Q: What does EAM (force field) give for TiPd7 [P-6m2]?
A: The Voigt–Reuss–Hill shear modulus is 42.30 GPa, the Hill Young's modulus E_H is 117.1 GPa, the elastic constant C11 is 230.7 GPa, the elastic constant C12 is 148.2 GPa, the elastic constant C13 is 119.7 GPa and the elastic constant C33 is 283.5 GPa.

Q: What does PET-OMat-S (machine-learned potential) give for Co5AgAl6 [Cmmm]?
A: The Voigt–Reuss–Hill shear modulus is 58.70 GPa, the Hill Young's modulus E_H is 156.2 GPa, the ν_H is 0.330, the longitudinal wave speed c_L in a polycrystal is 6.067 km/s, the transverse elastic wave velocity in the polycrystal is 3.053 km/s and the elastic Debye temperature θ_D is 440.4 K.

Q: What does SevenNet-0 (machine-learned potential) give for ordered Hg0.4Zn0.6Se0.6Te0.4 [R3m]?
A: The Voigt–Reuss–Hill shear modulus is 13.39 GPa, the Hill Young's modulus E_H is 36.40 GPa, the elastic constant C11 is 62.35 GPa, the elastic constant C12 is 32.66 GPa, the elastic constant C13 is 31.29 GPa and the elastic constant C33 is 73.35 GPa.

Q: What does SevenNet-l3i5 (machine-learned potential) give for Ba2ScN4 [I4/mmm]?
A: The Voigt–Reuss–Hill shear modulus is 22.74 GPa, the Hill Young's modulus E_H is 60.64 GPa, the elastic constant C11 is 125.2 GPa, the elastic constant C12 is 32.29 GPa, the elastic constant C13 is 32.40 GPa and the elastic constant C33 is 103.4 GPa.

Q: What does EAM (force field) give for Co3AgCu4 [Cm]?
A: The Voigt–Reuss–Hill shear modulus is 37.30 GPa, the Hill Young's modulus E_H is 102.1 GPa, the ν_H is 0.369, the longitudinal wave speed c_L in a polycrystal is 4.468 km/s, the transverse elastic wave velocity in the polycrystal is 2.035 km/s and the elastic Debye temperature θ_D is 294.9 K.

Task: estimate the PBEsol result for nickel selenate (NiSeO4) [Cmcm] (remark: not the ground state).
Answer: Voigt–Reuss–Hill shear modulus 46.73 GPa, Hill Young's modulus E_H 118.3 GPa, highest spin moment of any atom 1.582 μB, ν_H 0.266, longitudinal wave speed c_L in a polycrystal 5.479 km/s and transverse elastic wave velocity in the polycrystal 3.093 km/s

Task: estimate the SevenNet-l3i5 (machine-learned potential) result for YAlCO [R-3m].
Answer: Voigt–Reuss–Hill shear modulus 91.55 GPa, Hill Young's modulus E_H 230.2 GPa, elastic constant C11 280.5 GPa, elastic constant C12 87.09 GPa, elastic constant C13 103.7 GPa and elastic constant C33 271.9 GPa

Task: estimate the Stillinger-Weber (force field) result for Cd3STe2 [Imm2].
Answer: Voigt–Reuss–Hill shear modulus 24.30 GPa, Hill Young's modulus E_H 62.23 GPa, ν_H 0.280, longitudinal wave speed c_L in a polycrystal 3.758 km/s, transverse elastic wave velocity in the polycrystal 2.076 km/s and elastic Debye temperature θ_D 220.1 K

Q: What does SevenNet-0 (machine-learned potential) give for lithium orthoniobate (Li3NbO4) [I-43m]?
A: The Voigt–Reuss–Hill shear modulus is 45.47 GPa, the Hill Young's modulus E_H is 116.8 GPa, the elastic constant C11 is 124.6 GPa, the elastic constant C12 is 72.93 GPa, the elastic constant C44 is 66.42 GPa and the ν_H is 0.284.

Q: What does SevenNet-l3i5 (machine-learned potential) give for Ni5GaSi [P4/mmm]?
A: The Voigt–Reuss–Hill shear modulus is 48.08 GPa, the Hill Young's modulus E_H is 131.9 GPa, the elastic constant C11 is 224.8 GPa, the elastic constant C12 is 118.0 GPa, the elastic constant C13 is 163.9 GPa and the elastic constant C33 is 204.2 GPa.

Task: estimate the MACE-MPA-0 (machine-learned potential) result for MgZr3C [Pm-3m].
Answer: Voigt–Reuss–Hill shear modulus 56.34 GPa, Hill Young's modulus E_H 144.9 GPa, elastic constant C11 180.4 GPa, elastic constant C12 78.96 GPa, elastic constant C44 60.45 GPa and ν_H 0.286

Task: estimate the LDA result for 3R-silver indium oxide.
Answer: Voigt–Reuss–Hill shear modulus 28.68 GPa, Hill Young's modulus E_H 80.39 GPa, elastic constant C11 183.4 GPa, elastic constant C12 80.40 GPa and elastic constant C13 101.9 GPa

Task: estimate the PET-MAD-S 1.6 (machine-learned potential) result for Ti2Au4Cd3 [P-3m1].
Answer: Voigt–Reuss–Hill shear modulus 22.59 GPa, Hill Young's modulus E_H 63.36 GPa, elastic constant C11 171.8 GPa, elastic constant C12 93.40 GPa, elastic constant C13 76.11 GPa and elastic constant C33 144.6 GPa

Task: estimate the SevenNet-l3i5 (machine-learned potential) result for MgSc3S [Cmcm].
Answer: Voigt–Reuss–Hill shear modulus 25.71 GPa, Hill Young's modulus E_H 69.48 GPa, ν_H 0.351, longitudinal wave speed c_L in a polycrystal 6.179 km/s, transverse elastic wave velocity in the polycrystal 2.958 km/s and elastic Debye temperature θ_D 355.5 K

Q: What does PET-MAD-S 1.6 (machine-learned potential) give for ordered Ga2.5Al0.5NSb2 [C2]?
A: The Voigt–Reuss–Hill shear modulus is 40.09 GPa, the Hill Young's modulus E_H is 101.2 GPa, the ν_H is 0.263, the longitudinal wave speed c_L in a polycrystal is 4.627 km/s, the transverse elastic wave velocity in the polycrystal is 2.625 km/s and the elastic Debye temperature θ_D is 314.0 K.

Q: What does EAM (force field) give for Ti3Pd4 [I4/mmm] (remark: doubtful: the cell is unstable against strain in DFT)?
A: The Voigt–Reuss–Hill shear modulus is 28.06 GPa, the Hill Young's modulus E_H is 79.00 GPa, the elastic constant C11 is 146.8 GPa, the elastic constant C12 is 143.8 GPa, the elastic constant C13 is 138.9 GPa and the elastic constant C33 is 149.3 GPa.

Task: estimate the PET-OMAD-S (machine-learned potential) result for InSbTe2 [Fd-3m].
Answer: Voigt–Reuss–Hill shear modulus 17.62 GPa, Hill Young's modulus E_H 45.23 GPa, highest zone-center phonon frequency of the computed cell 128.1 cm-1, ΔE relative to the R-3m configuration 0.008 meV atom⁻¹, ν_H 0.284 and longitudinal wave speed c_L in a polycrystal 2.955 km/s

Task: estimate the PET-OMat-S (machine-learned potential) result for ScNbMnFe [P4_2/mmc].
Answer: Voigt–Reuss–Hill shear modulus 60.99 GPa, Hill Young's modulus E_H 161.8 GPa, elastic constant C11 234.5 GPa, elastic constant C12 129.0 GPa, elastic constant C13 99.60 GPa and elastic constant C33 269.9 GPa

Task: estimate the PET-OMat-S (machine-learned potential) result for Nb4CrB6 [Cmmm].
Answer: Voigt–Reuss–Hill shear modulus 182.4 GPa, Hill Young's modulus E_H 445.3 GPa, ν_H 0.220, longitudinal wave speed c_L in a polycrystal 8.530 km/s, transverse elastic wave velocity in the polycrystal 5.109 km/s and elastic Debye temperature θ_D 767.3 K

Q: What does MACE-MPA-0 (machine-learned potential) give for HfTa7 [P4/mmm]?
A: The Voigt–Reuss–Hill shear modulus is 27.19 GPa, the Hill Young's modulus E_H is 77.53 GPa, the elastic constant C11 is 224.8 GPa, the elastic constant C12 is 152.3 GPa, the elastic constant C13 is 158.6 GPa and the elastic constant C33 is 186.7 GPa.

Q: What does MACE-MPA-0 (machine-learned potential) give for Sn2HfGe3Se12 [P1]?
A: The Voigt–Reuss–Hill shear modulus is 7.84 GPa, the Hill Young's modulus E_H is 18.74 GPa, the ν_H is 0.195, the longitudinal wave speed c_L in a polycrystal is 2.073 km/s, the transverse elastic wave velocity in the polycrystal is 1.276 km/s and the elastic Debye temperature θ_D is 134.4 K.

Q: What does PET-OMat-S (machine-learned potential) give for Hg3ZnSTe3 [R3m]?
A: The Voigt–Reuss–Hill shear modulus is 14.19 GPa, the Hill Young's modulus E_H is 37.82 GPa, the elastic constant C11 is 62.20 GPa, the elastic constant C12 is 28.61 GPa, the elastic constant C13 is 22.43 GPa and the elastic constant C33 is 67.63 GPa.

Task: estimate the PBEsol result for ordered Hg0.2Cd0.8Se [I-4].
Answer: Voigt–Reuss–Hill shear modulus 15.15 GPa, Hill Young's modulus E_H 41.45 GPa, elastic constant C11 68.60 GPa, elastic constant C12 41.59 GPa and elastic constant C13 46.53 GPa

Task: estimate the PET-MAD-S 1.6 (machine-learned potential) result for Ti2ZrTaW4Si4 [Amm2] (on the lattice of Hf2ZrTaW4Si4).
Answer: Voigt–Reuss–Hill shear modulus 98.56 GPa, Hill Young's modulus E_H 249.2 GPa, ν_H 0.264, longitudinal wave speed c_L in a polycrystal 5.360 km/s, transverse elastic wave velocity in the polycrystal 3.035 km/s and elastic Debye temperature θ_D 401.1 K

Q: What does MACE-MPA-0 (machine-learned potential) give for Pr2ZrO2 [I4/mmm]?
A: The Voigt–Reuss–Hill shear modulus is 16.93 GPa, the Hill Young's modulus E_H is 46.66 GPa, the elastic constant C11 is 86.46 GPa, the elastic constant C12 is 69.31 GPa, the elastic constant C13 is 53.28 GPa and the elastic constant C33 is 66.85 GPa.

Task: estimate the SevenNet-l3i5 (machine-learned potential) result for Hf2Co2Zn [Immm].
Answer: Voigt–Reuss–Hill shear modulus 34.85 GPa, Hill Young's modulus E_H 97.42 GPa, ν_H 0.398, longitudinal wave speed c_L in a polycrystal 4.227 km/s, transverse elastic wave velocity in the polycrystal 1.742 km/s and elastic Debye temperature θ_D 234.8 K

Task: estimate the PET-OMat-S (machine-learned potential) result for Ti5WC2 [Pm].
Answer: Voigt–Reuss–Hill shear modulus 58.54 GPa, Hill Young's modulus E_H 154.8 GPa, ν_H 0.322, longitudinal wave speed c_L in a polycrystal 5.848 km/s, transverse elastic wave velocity in the polycrystal 2.994 km/s and elastic Debye temperature θ_D 412.2 K

Task: estimate the PET-OMat-S+D3(BJ) (machine-learned potential) result for LiYI4 [C2/m].
Answer: Voigt–Reuss–Hill shear modulus 7.85 GPa, Hill Young's modulus E_H 19.69 GPa, highest zone-center phonon frequency of the computed cell 318.7 cm-1, ΔE relative to the P2/m configuration 39.03 meV atom⁻¹ and ν_H 0.253

Q: What does MACE-MPA-0 (machine-learned potential) give for FeCo3Pd3 [Imm2]?
A: The Voigt–Reuss–Hill shear modulus is 66.47 GPa, the Hill Young's modulus E_H is 175.7 GPa, the ν_H is 0.322, the longitudinal wave speed c_L in a polycrystal is 5.063 km/s, the transverse elastic wave velocity in the polycrystal is 2.597 km/s and the elastic Debye temperature θ_D is 365.6 K.

Task: estimate the SevenNet-l3i5+D3(BJ) (machine-learned potential) result for In2Ga4SeS5 [Cm].
Answer: Voigt–Reuss–Hill shear modulus 12.46 GPa, Hill Young's modulus E_H 33.46 GPa and ν_H 0.343

Task: estimate the PET-OMat-S (machine-learned potential) result for MoCu3S4 [P-43m] (in the MoCu3Se4 lattice).
Answer: Voigt–Reuss–Hill shear modulus 21.02 GPa, Hill Young's modulus E_H 48.78 GPa, elastic constant C11 60.56 GPa, elastic constant C12 5.62 GPa, elastic constant C44 17.56 GPa and ν_H 0.160

Task: estimate the MACE-MPA-0 (machine-learned potential) result for Ti5C4O [R-3m].
Answer: Voigt–Reuss–Hill shear modulus 165.3 GPa, Hill Young's modulus E_H 404.1 GPa, elastic constant C11 483.9 GPa, elastic constant C12 127.7 GPa, elastic constant C13 130.3 GPa and elastic constant C33 440.6 GPa